Simulation summary

According to r²SCAN+rVV10, Se substituting for O (site 1 of 4) in Zn2SiO4-V [Imma] (1 in 16) (remark: doubtful: it includes the strain energy of another functional's geometry) has a substitution energy of 6.04 eV.